DFT results

Task: estimate the revM11 result for Hg4SSe3 (space group Cm, #8) (keeping the Cd4SSe3 lattice).
Answer: calculated smallest direct gap 3.948 eV

Q: What does AK13 give for Si7Ge9 (space group P3m1) (+0.8% uniaxial strain along [0001])?
A: The calculated smallest direct gap is 1.079 eV.

Q: What does HSE06 give for Ca3SiF2 (space group Cmcm, #63)?
A: The calculated smallest direct gap is 1.623 eV, the G_VRH is 27.39 GPa, the VRH-averaged elastic modulus E is 68.53 GPa, the Poisson's ratio (Voigt–Reuss–Hill average) is 0.251, the speed of sound (longitudinal, polycrystalline) is 5.871 km s⁻¹ and the aggregate shear-wave velocity V_S is 3.385 km s⁻¹.

Task: estimate the GLLB-SC result for AgBC4N4 (space group P-43m, #215) (+0.75% axial strain in the [111] direction).
Answer: calculated smallest direct gap 7.450 eV

Task: estimate the evGW0@r²SCAN result for Ga2Al3P4As (space group Imm2, #44).
Answer: calculated smallest direct gap 2.321 eV

Task: estimate the HSE06 result for RbKTl2Ag4Te4 (space group C2/m, #12).
Answer: calculated smallest direct gap 1.213 eV

Task: estimate the HSE06 result for Al2PSb (space group P3m1, #156) (pressurized to 1 GPa).
Answer: calculated smallest direct gap 0.969 eV

Q: What does HSE06 give for Rb2ZrF4Cl2 (space group C2/m, #12)?
A: The calculated smallest direct gap is 6.763 eV, the G_VRH is 7.93 GPa, the VRH-averaged elastic modulus E is 20.05 GPa, the Poisson's ratio (Voigt–Reuss–Hill average) is 0.265, the speed of sound (longitudinal, polycrystalline) is 2.794 km s⁻¹ and the aggregate shear-wave velocity V_S is 1.579 km s⁻¹.

Task: estimate the HSE06@PBE result for layered α-LiAlO2.
Answer: calculated smallest direct gap 8.416 eV

Q: What does HSE12+SOC give for Al2C (space group P63/mmc)?
A: The calculated smallest direct gap is 1.365 eV.

Q: What does HSE06 give for Sr2MoO5 (space group C2, #5) (pressurized to 6 GPa)?
A: The calculated smallest direct gap is 4.640 eV.

Q: What does DD-r²SCANH give for MgZn3Se3Te (space group P3m1, #156) ((11-20) in-plane biaxial strain of -1%)?
A: The calculated smallest direct gap is 1.948 eV.

Task: estimate the r²SCAN result for HgZn2CdSSe3 (space group Cm, #8) (+1.5% (001) biaxial strain, out-of-plane dimension fixed).
Answer: calculated smallest direct gap 0.736 eV

Q: What does r²SCAN+D3(BJ)+SOC give for InVO4 (space group Pnc2, #30)?
A: The calculated smallest direct gap is 2.677 eV.

Task: estimate the optB88-vdW result for Cs2K2Mg4SbAs3 (space group I4mm, #107) ((001) in-plane biaxial strain of -0.75%).
Answer: calculated smallest direct gap 1.031 eV

Task: estimate the HSE06 result for GaAl4PSb4 (space group R3m, #160).
Answer: calculated smallest direct gap 0.798 eV

Task: estimate the TM result for MgTiF6 (space group Fm-3m, #225) (keeping the MgHfF6 lattice).
Answer: calculated smallest direct gap 4.453 eV

Q: What does GLLB-SC give for MgGeS2 (space group R-3m, #166)?
A: The calculated smallest direct gap is 2.240 eV.

Task: estimate the HSE12 result for CaY2TiO6 (space group R3, #146) (keeping the CaIn2TiO6 lattice).
Answer: calculated smallest direct gap 6.034 eV

Task: estimate the CAM-B3LYP result for Mg3ZnO4 (space group P-6m2, #187).
Answer: calculated smallest direct gap 7.669 eV

In the lab, unstrained SiC (3C, F-43m) shows a smallest direct gap of 6.0 eV (298 K).
Task: estimate the vdW-DF-C09 result for 27R-SiC (space group R3m, #160) (+3% axial strain in the [1-100] direction).
Answer: calculated smallest direct gap 3.046 eV

Experimentally, BaCu2S2 (α, Pnma) has a band gap of 2.3 eV.
Q: What does HSE03 give for BaCu2S2 (space group I4_1/amd, #141)?
A: The calculated smallest direct gap is 2.508 eV.

Task: estimate the r²SCAN+D3(BJ) result for CO2 (space group Pnma, #62).
Answer: calculated smallest direct gap 7.405 eV

Q: What does B3PW91 give for Li2BeSi (space group F-43m, #216)?
A: The calculated smallest direct gap is 1.852 eV.